Computed values

Q: What does LDA give for the (11-20) surface plane of SrCaAu2Zn2 in P-3m1 (4.5 Å thick film) (remark: doubtful: it includes the strain energy of another functional's geometry)?
A: The surface energy is 1.18 J/m2.